First-principles data

crystal, symmetry, case, functional, result
tantalum disilicide, "P6_222, No. 180", Sn hopping between interstitial positions, r2SCAN, "m_Sn, lowest-energy state 0 μB; defect-induced volume change upon relaxation, lowest-energy state 27.0 Å3; d_min(Sn-Si) in the lowest-energy configuration 2.66 Å; d_min(Sn-Ta) in the lowest-energy configuration 2.71 Å"
Ni2Al3 intermetallic, "P-3m1, No. 164", "Sn diffusion via vacancies, starting from an Sn_Ni–V_Ni pair, whose minimum-energy arrangement puts Sn on the Al sublattice", r2SCAN, "m_Sn, lowest-energy state 0 μB; defect-induced volume change upon relaxation, lowest-energy state 11.2 Å3; d_min(Sn-Ni) in the lowest-energy configuration 2.68 Å; d_min(Sn-Al) in the lowest-energy configuration 2.73 Å"